Simulation summary

At the PET-OMAD-S+D3(BJ) (machine-learned potential) level, Cs<sub>2</sub>NaLi<sub>2</sub>Br<sub>5</sub> (P1) (-1.5% uniaxial strain along [100]) shows a strain energy per atom of 0.323 meV atom⁻¹ and a uniaxial stress σ (positive in tension) of -0.244 GPa.